formula, space group, functional, remark, energy of mixing from In2Ga2AlP5 and In2Ga2AlAs5 in the Imm2 structure [meV/atom]
ordered In0.4Ga0.4Al0.2As0.6P0.4, "Cm, #8", AM05, doubtful: it includes the strain energy of another functional's geometry, 6.729